Computed values

Within r2SCAN meta-GGA, La8SnGe5 (space group I-4) (remark: metallic, and in good metals electrons carry most of the heat) is found to have a bulk/shear modulus ratio of 1.72, a longitudinal sound velocity vL of 3.80 km s⁻¹, a transverse sound velocity of 2.18 km s⁻¹, an average sound velocity of 2.42 km s⁻¹, a Debye temperature θD of 231 K and a κL,min of 0.47 W m⁻¹ K⁻¹.

Within r2SCAN meta-GGA, orthorhombic WSr₂O₅ (space group Pnma) is found to have a bulk/shear modulus ratio of 1.78, a longitudinal sound velocity vL of 5.20 km s⁻¹, a transverse sound velocity of 2.95 km s⁻¹, an average sound velocity of 3.28 km s⁻¹, a Debye temperature θD of 408 K and a κL,min of 1.1 W m⁻¹ K⁻¹.